When Pd<sub>8</sub>Al<sub>2</sub>Si in #12 is calculated with r2SCAN, the stiffness matrix element C<sub>46</sub> is 15.7 GPa.